| Crystal | Space group | Functional | Result |
|---|---|---|---|
| Ca11Cu4In9 | Cmmm | r2SCAN | Vzz at the Cu nucleus 6.41 ×10²¹ V/m²; copper electric field gradient (EFG) asymmetry parameter 0.67; magnitude of the Cu quadrupole coupling constant 34.1 MHz; highest NQR transition frequency for Cu 18.3 MHz |
| Nd2CuS2O14Te2 | No. 2 | r²SCAN+U | Vzz at the S nucleus 2.13 ×10²¹ V/m²; sulfur electric field gradient (EFG) asymmetry parameter 0.88; magnitude of the S quadrupole coupling constant 3.58 MHz; highest NQR transition frequency for S 2.01 MHz |
| Ti9ZnIn2 | P4/mmm | r2SCAN | Vzz at the Zn nucleus -0.35 ×10²¹ V/m²; zinc electric field gradient (EFG) asymmetry parameter 0.00; magnitude of the Zn quadrupole coupling constant 1.04 MHz; highest NQR transition frequency for Zn 0.312 MHz; Vzz at the In nucleus 0.07 ×10²¹ V/m²; indium electric field gradient (EFG) asymmetry parameter 0.00 |
| CsNa2LaCl6 | R3 | r²SCAN+rVV10 | Vzz at the Cs nucleus 6.42 ×10²¹ V/m²; cesium electric field gradient (EFG) asymmetry parameter 0.00; magnitude of the Cs quadrupole coupling constant 0.532 MHz; highest NQR transition frequency for Cs 0.114 MHz; Vzz at the La nucleus 1.38 ×10²¹ V/m²; lanthanum electric field gradient (EFG) asymmetry parameter 0.00 |